r²SCAN run on ScRuGa₅ (space group P4/mmm, No. 123), tantalum at the scandium position, substituted fraction x = 1/4 finished: near-Fermi-level density of states (DOS, window half-width ≈ 0.4 eV) = 0.345 states/eV per atom
DFT-LDA run on Cs2PbCl2IBr (space group Fmm2) (remark: doubtful: it includes the strain energy of another functional's geometry) finished: mixing enthalpy with respect to I4/mmm Cs₂PbCl₂Br₂ and I4/mmm Cs₂PbCl₂I₂ = 2.868 meV/atom
vdW-DF-cx run on LiSrBO₃ (space group P2₁/c, No. 14), germanium at the boron position, substituted fraction x = 1/4 finished: calculated largest gap near E_F = 2.675 eV, calculated HOMO-LUMO gap = 0.667 eV; vs measured: LiSrBO3 (P21/c): optical gap 5.81 eV (powder, Gd-doped phosphor study, sol-gel, diffuse reflectance)
PBEsol+DMFT run on FeNi₂InC (space group P4/mmm, No. 123), neutral vacant indium site, simulation box of 30 atoms (remark: not the ground state) finished: largest lasting magnetic moment of any d shell in the paramagnetic regime = 1.336 Bohr magnetons, maximum equal-time d-shell moment = 2.109 Bohr magnetons
r²SCAN run on Pt₄SSe₆Te (space group Cm, No. 8), neutral vacant selenium site (site 4 of 6), simulation box of 24 atoms finished: near-Fermi-level density of states (DOS, window half-width ≈ 0.4 eV) = 0.271 states/eV per atom
HSE run on Ti₂Pt₃Cu₃ (space group R32, No. 155), (10-10) surface, thickness t = 4.0 Å finished: WF = 4.28 eV
r²SCAN run on NiGe₄ (space group P4/nbm, No. 125) (remark: doubtful) finished: cell volume per atom = 17.1 Å3/atom
PET-OMat-S (machine-learned potential) run on Cr3Co (space group Cmcm) finished: ΔE_f = 0.12 eV/atom
HSE run on Rb₂ZnAsH (space group P2₁/m, No. 11), neutral vacant hydrogen site, 30-site supercell, all Δμ = 0 relative to the elemental phases (remark: doubtful: it includes the strain energy of another functional's geometry) finished: defect formation enthalpy ΔH_f = 0.96 eV
optB86b-vdW run on SnGeTe₃ (space group Ima2, No. 46), bismuth at the tin position, substituted fraction x = 1/6 finished: near-Fermi-level density of states (DOS, window half-width ≈ 0.4 eV) = 0.383 states/eV per atom
SOGGA run on KVS₂O₈ (space group C2/m, No. 12) finished: calculated largest gap near E_F = 1.942 eV, calculated HOMO-LUMO gap = 0.000 eV
TM run on InAlSe₂ (space group P-1, No. 2), (010) surface, thickness t = 20.2 Å finished: conduction band minimum below the vacuum level = 4.12 eV
HSE run on KGeF₃ (space group P2₁/m, No. 11), neutral potassium self-interstitial, simulation box of 30 atoms finished: calculated largest gap near E_F = 3.397 eV, calculated HOMO-LUMO gap = 0.537 eV, net spin magnetisation per cell = 1 Bohr magnetons, largest atomic spin magnetic moment = 0.033 Bohr magnetons
r²SCAN+rVV10 run on NiAs-type SnCu (space group P63/mmc), Ni substituting for Cu, 1 in 16 finished: substitutional energy = -0.55 eV
rVV10 run on TaWV2S8 (space group P-6m2), P substituting for S (site 4 of 4), 1 in 24 finished: near-Fermi-level density of states (DOS, window half-width ≈ 0.4 eV) = 0.478 states/eV per atom, spin polarization around the Fermi energy = -20.61 %, net spin magnetisation per cell = 5.656 Bohr magnetons, largest atomic spin magnetic moment = 0.855 Bohr magnetons
WC run on K₂NaYCl₆ (space group R-3, No. 148) finished: cell volume per atom = 28.5 Å3/atom